Crystal & Space group & Method & Average net Bader charge per Nd atom [e] & Average net Bader charge per Pt atom [e] & Average net Bader charge per Al atom [e] \\
\hline
NdPtAl & Pnma, No. 62 & r²SCAN & 1.49 & -2.86 & 1.37 \\